* TiSi in No. 62, interstitial silver diffusion, cell edges ordered b < c < a: r2SCAN net Bader charge of the Ag atom in the transition state -0.96 e, Ag magnetic moment at the saddle point 0 μ_B, relaxation volume ΔV_rel at the transition state 27.5 Å3, shortest Ag-Si interatomic distance at the saddle point 2.26 Å, shortest Ag-Ti interatomic distance at the saddle point 2.27 Å
* interstitial Ag in OSG (SiCOH) (a quarter of bridging linkages CH2), q = 0, cell-to-cell mean: r2SCAN (remark: the glass is a bond-switching model) Bader charge of Ag in the initial state of the migration 0.07 e, total magnetization at the starting point of the migration path 1 μ_B, nearest-neighbour distance of Ag in the initial state of migration 2.77 Å, strain energy of the glass in the initial state of migration 0.01 eV
* interstitial Ag in amorphous Al2O3, q = 0, cell-to-cell mean: r2SCAN (remark: a learned potential made the glass) Bader charge of Ag in the initial state of the migration 0.11 e, total magnetization at the starting point of the migration path 1 μ_B, nearest-neighbour distance of Ag in the initial state of migration 2.37 Å, strain energy of the glass in the initial state of migration 0.36 eV
* interstitial Ag in amorphous Ni50Zr50, inserted into the largest voids, then relaxed, average over sites: r2SCAN (remark: a learned potential made the glass) Bader effective charge of Ag at its stable site, positive for electron loss -0.91 e, Bader atomic volume of Ag in the relaxed resting position 20.9 Å3, μ(Ag) at the equilibrium site 0 μ_B, distance from Ag to its nearest neighbor at rest 2.57 Å